Computed values

At the r2SCAN+rVV10 level, Zr6CuSn2 (I4/mcm, #140) shows a ΔHf of -0.37 eV per atom.
According to r2SCAN, Co2ZrAl (Fm-3m) has a ΔHf of -0.51 eV per atom.
According to r2SCAN, Cr (Pm-3n, #223) has a ΔHf of 0.35 eV per atom.
According to r2SCAN, Ti2Fe (I4/mcm) has a ΔHf of -0.01 eV per atom.
According to PBEsol, ordered Hf0.2Zr0.8Ta0.4Nb0.6Al6 (I4mm, #107) has a ΔHf of -0.41 eV per atom.
At the r2SCAN+rVV10 level, Be2SiC2 (P42/nmc) shows a ΔHf of -0.12 eV per atom.
At the r2SCAN level, Li3Ga2BTe2S4 (I-42d) shows a ΔHf of -0.88 eV per atom.
At the r2SCAN level, Bi3Re2O9 (C2/m, #12) shows a ΔHf of -1.34 eV per atom.
According to r2SCAN+rVV10, Cd7SnTe8 (F-43m, #216) has a ΔHf of -0.42 eV per atom.
At the r2SCAN level, PbGeO4 (Pbcn, #60) shows a ΔHf of -1.41 eV per atom.
At the PBEsol level, LiHf3Re2 (P-3m1, #164) shows a ΔHf of -0.19 eV per atom.
According to r2SCAN, Mo2Ni3P (P4332, #212) has a ΔHf of -0.33 eV per atom.
At the r2SCAN level, In3GaN4 (I-42m) shows a ΔHf of -0.20 eV per atom.
According to PBEsol, HfRuRh2In2 (P4mm) has a ΔHf of -0.54 eV per atom.
According to PBEsol, CaBe2N2 (I4/mcm, #140) has a ΔHf of -1.17 eV per atom.
At the r2SCAN+rVV10 level, In3ClF2 (P4/nmm, #129) shows a ΔHf of -1.56 eV per atom.
At the r2SCAN level, LiCa2YHf3ZrO12 (P41, #76) shows a ΔHf of -3.58 eV per atom.
At the r2SCAN level, Ba2BeSi2O7 (P-421m, #113) shows a ΔHf of -3.15 eV per atom.
According to r2SCAN, Ho2RuPt (Fm-3m) has a ΔHf of -0.91 eV per atom.
According to PBEsol, V2W2Os (I4/mmm, #139) has a ΔHf of -0.17 eV per atom.
According to r2SCAN, Fe2Co3B2 (I41/amd) has a ΔHf of -0.10 eV per atom.
According to r2SCAN, ZrOsB (I41md) has a ΔHf of -0.32 eV per atom.
At the vdW-DF-cx level, Mg2TaN2 (P-3m1, #164) shows a ΔHf of -0.92 eV per atom.
According to r2SCAN, MoNiP (P-62m) has a ΔHf of -0.58 eV per atom.